Within r2SCAN, triclinic Ba₄TiN₄ [P1̄, No. 2] is found to have a distance to the next valence band of 0.28 eV. orthorhombic Na₂SiAs₂ [Ibam, No. 72] was studied in r2SCAN, where its distance to the next valence band equals 0.59 eV. TlTmTe2 [R-3m] was studied in r2SCAN+rVV10, where its distance to the next valence band equals 0.91 eV. monoclinic K₂Hg₂PtCl₈ [C2/m, No. 12] was studied in r2SCAN+rVV10, where its distance to the next valence band equals 0.00 eV.